Simulation summary

Calculations on HNEt2 adsorbed on hydroxylated anatase TiO2(001), with 4.7 terminal OH per nm² (coverage 0.78 per nm², reacted: C4H12N (with H from the surface, unbound)) with HSE06-D3//r2SCAN+rVV10 (remark: not checked against measurements; the real surface's reconstruction is left out; other products may be lower) yield an adsorption energy of the reacted state relative to the gas-phase molecule (negative if exothermic) of -1.42 eV.
With rev-vdW-DF2//r2SCAN+rVV10, we obtain for SiF2 on the Si(100)-(2×1):H surface, one H on every dimer atom (coverage 0.85 per nm², reacted: its Si on 2 Si, inserted into a surface bond, and in the surface 1 Si-Si bond opened) (remark: not checked against measurements; other products may be lower) an adsorption energy of the reacted state relative to the gas-phase molecule (negative if exothermic) of -1.60 eV.
With HSE06-D3//r2SCAN+rVV10, we obtain for acetylacetone (enol) adsorbed on dried amorphous SiO2, with strained, exposed Si and 1.4 free OH per nm² (coverage 0.69 per nm², reacted: split into C5H7O2 (on Si) and H (on O), 1 O-H bond opened) (remark: the same calculation in r2SCAN+rVV10 missed its lab check; one small patch, and a learned potential made the glass; the surface is metastable, as it has a lower form; other products may be lower) an adsorption energy of the reacted state relative to the gas-phase molecule (negative if exothermic) of -2.66 eV.
With rev-vdW-DF2, we obtain for BH3 adsorbed on Ru(0001), with a quarter layer of O in hcp hollows (2×2) (coverage 0.99 per nm², reacted: split into BH2 (on O and Ru) and H (on Ru), 1 B-H bond opened) (remark: not checked against measurements; counts from the monomer, though the vapour can be largely dimers; other products may be lower) an adsorption energy of the reacted state relative to the gas-phase molecule (negative if exothermic) of -2.67 eV.
Calculations on HCl on the fluorinated (001) surface of monoclinic HfO2 carrying 7.6 bridging F atoms per nm² (coverage 0.95 per nm², reacted: split into Cl (on Hf) and H (on O), 1 Cl-H bond opened) with rev-vdW-DF2//r2SCAN+rVV10 (remark: not checked against measurements; one of several forms of this termination; the surface is metastable, as it has a lower form) yield an adsorption energy of the reacted state relative to the gas-phase molecule (negative if exothermic) of -1.18 eV.
With RPBE-D3//r2SCAN+rVV10, we obtain for SiCl4 on pristine rutile-type SnO2(110) (coverage 0.78 per nm², reacted: split into SiCl3 (on O and Sn) and Cl (on Sn), 1 Si-Cl bond opened) (remark: not checked against measurements; depends on the slab's thickness; other products may be lower) an adsorption energy of the reacted state relative to the gas-phase molecule (negative if exothermic) of -2.19 eV.
Calculations on Mo(110) with adsorbed AsH3 and no other surface species or termination layer (coverage 0.89 per nm², reacted: split into As (on Mo) and 3 × H (on Mo), 3 As-H bonds opened) with rev-vdW-DF2 (remark: the same calculation in r2SCAN+rVV10 missed its lab check; other products may be lower) yield an adsorption energy of the reacted state relative to the gas-phase molecule (negative if exothermic) of -4.91 eV.
Calculations on NF3 on the Ge(100)-(2×1):H surface, one H on every dimer atom (coverage 0.78 per nm², reacted: split into NF2 (on Ge) and F (on Ge), 1 F-N bond opened) with ωB97M-V//r2SCAN+rVV10 (remark: not checked against measurements; other products may be lower) yield an adsorption energy of the reacted state relative to the gas-phase molecule (negative if exothermic) of -2.25 eV.